DFT results

| crystal | symmetry | theory | E_f [eV per atom] |
|---|---|---|---|
| KLiIn2O4 | Cmcm | r²SCAN | -1.84 |